Computed values

## KC2S2 (space group I4/mmm, No. 139)
DFT (PBEsol) results
formation energy: -0.2 eV atom⁻¹